Computed values

crystal  space group  system  theory  remark  ΔE_sub [eV]
ordered Sn₀.₅Si₁.₅GeC  P3m1, no. 156  Sb substituting for Sn, substituted fraction x = 1/4  DFT-LDA  doubtful: it includes the strain energy of another functional's geometry  1.56
Ca₃PCl₃ perovskite  -  C substituting for P, substituted fraction x = 1/4  DFT (PBE)  -  4.79
NaBeAs  P6₃/mmc, no. 194  B substituting for Be, substituted fraction x = 1/8  DFT (PBEsol)  doubtful: it includes the strain energy of another functional's geometry  1.91
GaB2N3  Imm2  O substituting for N (3-fold site), 1 in 15  DFT-LDA  doubtful: it includes the strain energy of another functional's geometry  0.29